Computed values

mullite-type BiMn$_2$O$_5$ by DFT-r2SCAN → maximum local magnetic moment 3.18 μB, μ$_{0M}$ 0.00 T, energy gain of the FM state over the most stable alternative spin configuration -25 meV per magnetic atom
Ag16Hg7PdGe8O32 (P1) by DFT-r2SCAN → maximum local magnetic moment 0.06 μB, μ$_{0M}$ 0.00 T, energy gain of the FM state over the most stable alternative spin configuration 3 meV per magnetic atom
tetragonal Fe$_3$P (I$\bar{4}$) by DFT-r2SCAN → maximum local magnetic moment 2.67 μB, μ$_{0M}$ 1.79 T, modulus of the electron spin polarization P(E$_F$) 37 %, energy gain of the FM state over the most stable alternative spin configuration 49 meV per magnetic atom; vs expt.: ordered moment 2.12 μB (Fe3P type, for Fe, Fe(I) site, neutron diffraction), saturation magnetisation 1.19 T (tetragonal, 293 K)
rhombohedral AsNi$_{16}$O$_{48}$Sn$_{15}$ (R3) by r2SCAN+U (remark: the magnetic order is undecided) → maximum local magnetic moment 1.72 μB, μ$_{0M}$ 0.00 T, energy gain of the FM state over the most stable alternative spin configuration -2 meV per magnetic atom